Computed values

Calculations on Mg3O2S (space group P-3m1, No. 164) with DFT (PBE) yield a bulk modulus of 112 GPa.

Calculations on PtSn2Nb2S10 (space group Cm, No. 8) with PET-OMAD-S+D3(BJ) (machine-learned potential) yield a bulk modulus of 46 GPa.

With Stillinger-Weber (force field), we obtain for Hg2Zn4Se3Te3 (space group P3m1, No. 156) a bulk modulus of 59 GPa.

Experiment gives CdTe (F-43m) a bulk modulus of 42.1 GPa. With r2SCAN+D3(BJ), we obtain for wurtzite CdTe (space group P63mc) a bulk modulus of 42 GPa.

When WSe2 (P63/mmc) is measured, the bulk modulus is 72 GPa. Calculations on 2H-WSe2 (space group P63/mmc) with r2SCAN+rVV10 yield a bulk modulus of 52 GPa.

With DFT (PBE), we obtain for Ge7Si3 (space group R3m) a bulk modulus of 69 GPa.

Calculations on PbSi4C5 (space group R3m, No. 160) with PET-OMat-S (machine-learned potential) yield a bulk modulus of 169 GPa.

With MACE-MPA-0 (machine-learned potential), we obtain for KAsGeO (space group R3m) (remark: doubtful: it relaxed to a cell whose proportions differ from the given one's by over 8%) a bulk modulus of 12 GPa.

With SevenNet-l3i5+D3(BJ) (machine-learned potential), we obtain for Mo4S4SeTe3 (space group Cm, No. 8) a bulk modulus of 49 GPa.

Calculations on HgSnSTe (space group P4/mmm, No. 123) with PET-OMat-S (machine-learned potential) yield a bulk modulus of 45 GPa.

With PET-OMat-S (machine-learned potential), we obtain for CdCoF4 (space group Cmmm, No. 65) a bulk modulus of 87 GPa.

Calculations on LiZrTa (space group P6_3/mmc, No. 194) with PET-OMat-S (machine-learned potential) yield a bulk modulus of 92 GPa.